Simulation summary

DFT-PBEsol gives Mn₉SiGe₂ (P-3m1) an average volume per atom of 11.4 Å^3/atom.